DFT results

gas-phase reaction Ti(OMe)4 → Ti(OMe)3 + OMe by ωB97M(2)//PBE0-D3(BJ) (remark: not checked against measurements) => bond dissociation enthalpy at 298 K 390.0 kJ/mol
amorphous SiO2 with 4.1 OH per nm², reaction O-SiH2(NHtBu)* + H2O → O-SiH2(OH)* + tBuNH2 (co-reactant's ligand exchange; following O-H* + SiH2(NHtBu)2 → O-SiH2(NHtBu)* + tBuNH2; the grafted Si is bonded to one O of the surface), 1.45 nm² cell by r2SCAN+rVV10 (remark: not checked against measurements; one patch of a glass that a learned potential made) => adsorption energy before reaction (negative if bound) -0.50 eV, reaction energy (from the separated reactants to the separated products) -0.23 eV
MgCp2 adsorbed on bare Co(0001), coverage 1.19 per nm², reacted: split into MgC5H5 (on Co) and C5H5 (on Co), 5 Mg-C bonds opened by rev-vdW-DF2 (remark: the same calculation in r2SCAN+rVV10 missed its lab check; other products may be lower) => reactive adsorption energy from the gas (negative if exothermic) -2.60 eV
Mo((CH3)3CN)(NH2) adsorbed on Mo/N-terminated β-Mo2N(001) by RPBE//rev-vdW-DF2 (remark: the same calculation in rev-vdW-DF2 missed its lab check; the program warned about an electronic state) => formation energy (against Mo(s), CH4(g), NH3(g) and H2(g)) 3.28 eV
Ge dangling bond (backed by two Si and one Ge) with added F near the interface of SiO2 on relaxed Si0.25Ge0.75(001), 1.4 Å into the Si0.25Ge0.75 from interface 1 by HISS (remark: one site in one model; the site was built around H, so may be tight; a lower structure may be missing; not checked against measurements) => binding energy (positive if bound) relative to a free F atom (charge 0 before and after) 4.66 eV, binding energy (positive if bound) relative to a free F atom (Fermi level at the VBM of Si0.25Ge0.75) 4.61 eV, binding energy (positive if bound) relative to a free F atom (Fermi level at mid-gap of Si0.25Ge0.75) 4.66 eV, binding energy (positive if bound) relative to a free F atom (Fermi level at the CBM of Si0.25Ge0.75) 4.33 eV
(312) TB in C11b MoSi2 by DFT (PBEsol) (remark: not checked against measurements) => work of separation 3.08 J/m²
amorphous InGaZnO4 (cooled at 270 K/ps), In atom (with a share of the trapped electrons; neighbours O at 2.15, 2.16, 2.27, 2.34 and 2.37 Å; nearest metal Ga at 2.60 Å; 2.34 Å from the defect) at an O vacancy holding one H (charge -1; as H on metal; the missing O was bonded to 1 In, 1 Ga and 2 Zn; nearest metals Ga at 1.9 Å, Zn at 2.1 Å, In at 2.3 Å, Ga at 2.4 Å and Zn at 2.5 Å) by HSE06 on r2SCAN geometries (remark: such values missed their lab check, which had only other elements; a learned potential made the glass; metals trap two of the electrons, and in HSE06 such forms are almost never as stable as charge +1) => quadrupole coupling C_Q of ¹¹⁵In 272 MHz, field-gradient asymmetry η 0.71
KNi2In9 in P6/mmm, r2SCAN structure by LAK => mean Fermi velocity 7.16 ×10⁵ m/s
gas-phase ion-pair formation e⁻ + AcOnBu → nBu⁺ (rearranged) + OAc⁻ + e⁻, parent molecule: butyl acetate by r2SCAN-D4//ωB97X-D3(BJ) (remark: not checked against measurements) => thermochemical threshold energy at 0 K 7.50 eV
single S dopant replacing a host atom 3.0 Å under the Mo(100) surface by rev-vdW-DF2 => height of S above the clean surface's top atoms -3.47 Å, displacement of S from the lattice site 0.44 Å, distance from S to the nearest Mo 2.48 Å, Bader charge of S -0.92 e, largest displacement of a host atom 0.35 Å
polar orthorhombic (Pca21) HfO2 with Sn on 3.12% of the cation sites and uncompensated vacancies on 3.12% of the O sites, stress-free, one quasi-random Hf31SnO62 cell by r2SCAN+rVV10 => effective coordination number of Sn 3.3, mean bond length of Sn 2.315 Å, effective coordination number of Hf 6.6, mean bond length of Hf 2.128 Å, effective coordination number of O 3.4, mean bond length of O 2.128 Å
gas-phase reaction Pb(OiPr)2 → PbH(OiPr) + Me2CO by CCSD(T)//PBE0-D3(BJ) (remark: not checked against measurements; the saddle lies below the separated products) => activation enthalpy at 298 K (one step) 101.1 kJ/mol